Calculated properties

Task: estimate the PBEsol result for Cs2LuAgI6 [No. 225].
Answer: density 5.324 g/cm^3, mean NN distance 3.182 Å, a-axis length 11.78 Å and average distance from the Cs site to its 12 nearest neighbors 4.165 Å

Q: What does r2SCAN give for Sr2ZrSnO6 [No. 124]?
A: The density is 5.853 g/cm^3, the mean NN distance is 2.176 Å, the a-axis length is 5.730 Å and the c lattice constant is 8.315 Å.